Computed values

bare TiN(100) surface, tricarbonyl(2,3-dimethylbutadiene)ruthenium adsorbed on a full inhibitor layer of trimethoxy(propyl)silane (bound by Si(nPr)(OMe)3 → SiC5H13O2* + CH3O*; 1.7 per nm²), less one molecule per cell,, 1.78 nm² of surface per supercell / transition-state theory on optB88-vdW//r2SCAN+rVV10 (remark: not checked against measurements; with estimated vibrations) / Arrhenius activation energy of molecular desorption at 250 °C: 1.59 eV / decadic logarithm of the molecular desorption rate constant in s⁻¹ at 150 °C: 1.5 / decadic logarithm of the molecular desorption rate constant in s⁻¹ at 250 °C: 5.1 / decadic logarithm of the molecular desorption rate constant in s⁻¹ at 350 °C: 7.6